Simulation summary

## Ba2CuO5B (C2/m)
r2SCAN results
E_f: -2.39 eV per atom

## GdAc5O8 (P3m1)
r2SCAN results
E_f: -3.40 eV per atom

## CrAlScFeTe6 (P-1)
r²SCAN+rVV10 results
E_f: -0.56 eV per atom

## Fe3Ta (Cmcm), spin-unpolarized
r2SCAN results
E_f: 0.48 eV per atom

## SnCo2BaN2 (P1)
r2SCAN results
E_f: -0.14 eV per atom

## Co2Mg3H12 (P-4m2)
r2SCAN results
E_f: -0.26 eV per atom

## PtS-type platinum(II) oxide
r2SCAN results
E_f: -0.40 eV per atom
observed: formation enthalpy = -71.2 kJ/mol (298 K)

## ScHf3N5 (P-1)
r2SCAN results
E_f: -1.95 eV per atom

## germanium diselenide (C2/m), spin-unpolarized
r²SCAN+rVV10 results
E_f: -0.28 eV per atom
observed: GeSe2 (phase not stated): formation enthalpy = -93.2 kJ/mol (single crystal, 298.15 K, mean of two discrepant calorimetric methods, uncertainty 12 kJ/mol, fluorine combustion)

## Ni2MoSi2 (R-3m)
r2SCAN results
E_f: -0.26 eV per atom

## RuPoBr6 (P-31c)
HSE06+D3 results
E_f: -0.44 eV per atom

## AgBi2SbO6 (P-1)
r²SCAN+rVV10 results
E_f: -1.28 eV per atom

## WRhLaO6 (P21/m), spin-unpolarized
r2SCAN results
E_f: -2.38 eV per atom

## GeSi2Te5 (P21/c)
r²SCAN+rVV10 results
E_f: -0.05 eV per atom

## Ni2Cu2O5 (C2/c)
r²SCAN+U results
E_f: -0.91 eV per atom

## GeSe3 (P43)
r2SCAN results
E_f: -0.23 eV per atom

## Ba3Sb2P4 (P-1)
r2SCAN results
E_f: -0.94 eV per atom

## Sn3Se7 (P-3m1)
r²SCAN+rVV10 results
E_f: -0.38 eV per atom

## MoV2O8 (Pmn21), spin-unpolarized
r²SCAN+rVV10 results
E_f: -2.33 eV per atom

## beryllium acetylide (P6/mmm)
r2SCAN results
E_f: 0.38 eV per atom

## Au2Cu2Mn4N (I4/mmm)
r2SCAN results
E_f: -0.32 eV per atom

## Mg6Ni3Fe2O12 (C2)
r²SCAN+U results
E_f: -2.26 eV per atom

## Cr3NiO6 (P21)
r²SCAN+U results
E_f: -1.95 eV per atom

## InAuMgSe2 (I4/mmm)
r²SCAN+rVV10 results
E_f: -0.65 eV per atom